First-principles data

crystal, space group, method, average volume per atom [Å³/atom]
Ba3GdFe2O9, P3m1, r²SCAN+U, 14.2
α-ZrBa2F8, -, r2SCAN, 14.7
Au3Pt3Te8, #166, r²SCAN+rVV10, 26.7
MgPt5As, P4/mmm, r2SCAN, 15.9
GaTlNaI3, #11, r²SCAN+rVV10, 36.3
ReLi2NaRb2O6, #12, r2SCAN, 14.8
Cu4NiLa, #187, r2SCAN, 15.1
WCs2OCl5, #107, r²SCAN+U+rVV10, 28.7
MnCdAg2Br6, #146, r²SCAN+U+rVV10, 26.5
Zn3Ni2Yb, #191, r2SCAN, 15.0
Al2InSc, #123, r2SCAN, 18.8
Pu2InNaCl8, #10, r²SCAN+rVV10, 30.1
Cd2Ag3GeO6, #12, r2SCAN, 14.0
ReAgCl6, #12, r²SCAN+rVV10, 24.3
Mg2SnVO6, P1, r²SCAN+U, 10.5
IrCoTi2, #123, r2SCAN, 14.1
ZrY5, #38, r2SCAN, 31.4
La3MgC, C2/m, r2SCAN, 28.6
ordered Zr0.5Ti0.5, #62, r2SCAN, 20.4
AsSe5, #8, r²SCAN+rVV10, 24.5
KBr2Cl6, #15, r²SCAN+rVV10, 28.6
Au2AgBa2, #12, r2SCAN, 31.1
HgCa2Br6, #12, r²SCAN+rVV10, 31.2
BaLiAs, #187, r²SCAN+rVV10, 26.8